r²SCAN run on monoclinic Ir3Si5 (P21/c), V_{Ir}^{0}, Ir-rich growth conditions finished: formation energy = 4.16 eV
r²SCAN run on monoclinic K2BeO2 (P21/c), V_{Be}^{0}, Be-rich growth conditions finished: formation energy = 6.53 eV
r²SCAN+rVV10 run on monoclinic Ag3BiSe4 (C2/m), V_{Ag}^{0}, Ag-rich growth conditions finished: formation energy = 0.62 eV
r²SCAN run on Zn2TiON2 (Cmc21), neutral N vacancy, N-rich finished: formation energy = 2.87 eV
r²SCAN run on Sr6ScGa(BO3)6 (R-3), neutral O vacancy, O-rich finished: formation energy = 6.07 eV
r²SCAN run on monoclinic PbTi2O6 (C2/m), V_{Ti}^{0}, Ti-rich growth conditions finished: formation energy = 13.49 eV
r²SCAN+rVV10 run on cubic ZrCu4Ag (F-43m), V_{Cu}^{0}, Cu-rich growth conditions finished: formation energy = 1.29 eV
r²SCAN run on tetragonal LaAuBi2 (P4/nmm), V_{La}^{0}, La-rich growth conditions finished: formation energy = 3.95 eV
r²SCAN+U run on Ni2GaO2(BO3) (Pbam), neutral O vacancy, O-rich finished: formation energy = 4.83 eV
r²SCAN+U run on manganese metatitanate-II, V_{O}^{0}, O-rich growth conditions finished: formation energy = 5.94 eV
r²SCAN+rVV10 run on LiSbSe2 (I41/amd), neutral Se vacancy, Se-rich finished: formation energy = 1.92 eV
r²SCAN run on orthorhombic Y2PdZn (Amm2), V_{Zn}^{0}, Zn-rich growth conditions finished: formation energy = 1.13 eV
r²SCAN run on orthorhombic Y2TiO5, V_{Y}^{0}, Y-rich growth conditions finished: formation energy = 14.03 eV
r²SCAN run on monoclinic HfTi2N2 (C2/m), V_{N}^{0}, N-rich growth conditions finished: formation energy = 3.76 eV
r²SCAN run on tetragonal Na3CuO2 (P42/mnm), V_{O}^{0}, O-rich growth conditions finished: formation energy = 4.63 eV
r²SCAN run on cubic MnSc2O4 (Fd-3m), V_{Sc}^{0}, Sc-rich growth conditions finished: formation energy = 10.12 eV
r²SCAN+U run on triclinic Cu7Mn11O24 (P1), V_{Mn}^{0}, Mn-rich growth conditions finished: formation energy = 3.83 eV
r²SCAN+rVV10 run on tetragonal SrYPd2 (P4/mmm), V_{Sr}^{0}, Sr-rich growth conditions finished: formation energy = 1.35 eV
HSE06 run on Ag2MgGeO4 (Pc), neutral O vacancy, O-rich finished: formation energy = 3.13 eV
r²SCAN run on tetragonal CaInN (P4/nmm), V_{N}^{0}, N-rich growth conditions finished: formation energy = 0.50 eV
r²SCAN run on In3CrO6 (R-3), neutral O vacancy, O-rich finished: formation energy = 4.64 eV
r²SCAN run on rhombohedral UHfN2 (R-3m), V_{N}^{0}, N-rich growth conditions finished: formation energy = 4.54 eV
r²SCAN run on orthorhombic Hf4ZrN6 (Cmcm), V_{N}^{0}, N-rich growth conditions finished: formation energy = 3.48 eV
r²SCAN+U run on tetragonal CaMn2F6 (P42/mnm), V_{Mn}^{0}, Mn-rich growth conditions finished: formation energy = 5.48 eV